{"formula": "In2Al2P3Sb", "sg": "R3m", "case": "-1% biaxial strain in the (11-20) plane", "xc": "DFT-HSE06", "remark": "without LO-TO splitting", "top zone-centre optical mode [cm-1]": 449}
{"formula": "Pt2Au3", "sg": "R-3m", "case": "+2% biaxial strain in the (0001) plane, other dimensions held", "xc": "DFT-r2SCAN", "remark": "without LO-TO splitting", "top zone-centre optical mode [cm-1]": 148}
{"formula": "HfZr5Rh4Cu2", "sg": "I4mm", "case": "+4.5% biaxial strain in the (110) plane, other dimensions held", "xc": "DFT-r2SCAN", "remark": "without LO-TO splitting", "top zone-centre optical mode [cm-1]": 181}
{"formula": "YSeI", "sg": "Pmmn", "case": "-2% biaxial strain in the (001) plane", "xc": "MACE-MPA-0+D3(BJ) (machine-learned potential)", "remark": "without LO-TO splitting", "top zone-centre optical mode [cm-1]": 219}
{"formula": "VB2", "sg": "R-3m", "case": "on the lattice of WB2", "xc": "DFT-HSE06", "remark": "without LO-TO splitting", "top zone-centre optical mode [cm-1]": 890}
{"formula": "ordered InP0.25Sb0.75", "sg": "R3m", "xc": "DFT-PBEsol", "remark": "without LO-TO splitting", "top zone-centre optical mode [cm-1]": 291}
{"formula": "CGeSi4", "sg": "Cm", "xc": "PET-OMat-S (machine-learned potential)", "remark": "without LO-TO splitting", "top zone-centre optical mode [cm-1]": 711}
{"formula": "MnNi7", "sg": "Fm-3m", "case": "-0.75% biaxial strain in the (001) plane", "xc": "DFT-HSE06", "remark": "doubtful: the cells may be in different spin or electronic states, so their differences needn't come from the stated change; without LO-TO splitting", "top zone-centre optical mode [cm-1]": 321}
{"formula": "Nb5Zn", "sg": "P-62m", "case": "on the lattice of Zr5Zn", "xc": "PET-OMAD-S (machine-learned potential)", "remark": "without LO-TO splitting", "top zone-centre optical mode [cm-1]": 127}
{"formula": "Sr2IrNi2", "sg": "Immm", "xc": "DFT-PBEsol", "remark": "without LO-TO splitting", "top zone-centre optical mode [cm-1]": 228}
{"formula": "AgCu2AuSn2", "sg": "I4mm", "xc": "DFT-r2SCAN", "remark": "without LO-TO splitting", "top zone-centre optical mode [cm-1]": 176}
{"formula": "TlInCl2F4", "sg": "C2/m", "xc": "PET-MAD-S 1.6 (machine-learned potential)", "remark": "without LO-TO splitting", "top zone-centre optical mode [cm-1]": 484}
{"formula": "MgTaRuIr", "sg": "F-43m", "xc": "DFT-r2SCAN", "remark": "without LO-TO splitting", "top zone-centre optical mode [cm-1]": 333}
{"formula": "In2AlAsSb2", "sg": "P3m1", "xc": "N12", "remark": "without LO-TO splitting", "top zone-centre optical mode [cm-1]": 354}
{"formula": "RuIn3", "sg": "P42/mnm", "xc": "PET-MAD-S 1.6 (machine-learned potential)", "remark": "without LO-TO splitting", "top zone-centre optical mode [cm-1]": 242}
{"formula": "ordered Cd0.5Zn0.5S", "sg": "I-42d", "xc": "DFT-PBEsol", "remark": "without LO-TO splitting", "top zone-centre optical mode [cm-1]": 318}